DFT results

rev-vdW-DF2 run on OH-terminated α-cristobalite SiO2(101) with 4.9 single Si-OH groups per nm², band of the Si-O stretch of OH bonded to Ir and Si (one mode per cell) at the reacting site after the step O-H* + Ir(EtCp)(cod) → O-Ir(cod)* + EtCpH (cod = 1,5-cyclooctadiene), 1.6 nm² cell (remark: such values missed their lab check in r2SCAN+rVV10; the product may have lower forms) finished: harmonic wavenumber = 818 cm-1